* RhSb, (001) film, about 10 Å thick, with As for the outermost Sb: r2SCAN (remark: doubtful) density of states within about 0.2 eV of the Fermi level 0.449 states/eV per atom
* ordered PdGe0.5Si0.5 [P4mm], (110) facet, d_slab = 9.6 Å: HISS density of states within about 0.2 eV of the Fermi level 0.172 states/eV per atom
* NiPS [P21/c], (001) facet, d_slab = 10.9 Å: r2SCAN density of states within about 0.2 eV of the Fermi level 0.481 states/eV per atom
* Ta2InSe2S2 [Imm2]: r2SCAN+SOC density of states within about 0.2 eV of the Fermi level 0.359 states/eV per atom
* V4AuC2S [P-6m2]: HSE06 density of states within about 0.2 eV of the Fermi level 0.477 states/eV per atom
* MgZr3Ti2 [P4/mmm]: PBEsol density of states within about 0.2 eV of the Fermi level 1.099 states/eV per atom, shear modulus (Hill average) 40.20 GPa, Young's modulus (Hill average) 103.8 GPa, elastic constant C11 151.6 GPa, elastic constant C12 37.86 GPa, elastic constant C13 59.71 GPa
* MnFe2Pt [I4/mmm], (100) facet, d_slab = 5.4 Å: HSE06 (remark: not the ground state) density of states within about 0.2 eV of the Fermi level 0.348 states/eV per atom, spin polarisation near the Fermi level -35.55 %, largest spin moment on one atom 4.290 μB
* PdNiAu6 [I4/mmm], (100) surface, 10.1 Å film: LDA (remark: doubtful) density of states within about 0.2 eV of the Fermi level 0.642 states/eV per atom